First-principles data

Task: estimate the HSE12 result for Hf3V3C5N [P4/mmm] (remark: doubtful).
Answer: net magnetization 0.27 μB/atom

Task: estimate the r2SCAN+rVV10 result for ScVO<sub>2</sub>Cl<sub>2</sub> [Pmm2].
Answer: net magnetization 0.33 μB/atom

Task: estimate the r2SCAN+rVV10 result for HfFe<sub>4</sub>Pd [F-43m] (shear strain of +4.5% between the [110] and [001] directions).
Answer: net magnetization 1.59 μB/atom

Task: estimate the optB86b-vdW result for VPd<sub>2</sub>Zn [Fmmm].
Answer: net magnetization 0.00 μB/atom

Q: What does HSE06+D3(BJ) give for ZrVI6 [P-31m] (at 2 GPa) (remark: not the ground state)?
A: The net magnetization is 0.38 μB/atom.

Q: What does HSE06+D3(BJ) give for VTe2 [P-3m1] (+1.2% shear strain between [1-100] and [0001])?
A: The net magnetization is 0.48 μB/atom.

Task: estimate the GGA-PBEsol result for InCdVBr<sub>6</sub> [P312].
Answer: net magnetization 0.22 μB/atom

Task: estimate the MS-PBEl result for HfNb<sub>2</sub>Mn<sub>3</sub> [P4/mmm].
Answer: net magnetization 0.00 μB/atom